Computed values

We ran rev-vdW-DF2 on Zn_Si in C54-TiSi2(131) (Si/Ti termination, site depth 0.5 Å) (axes a < b < c) and found that its Δz of Zn from the topmost clean-surface atoms (positive outward) is -0.38 Å, its off-centre displacement of the zinc atom is 0.21 Å, its Zn–Si nearest-neighbour distance is 2.52 Å, its Zn–Ti nearest-neighbour distance is 2.68 Å, its Bader charge on Zn is -0.10 e and its maximum atomic displacement d_max in the host is 0.17 Å.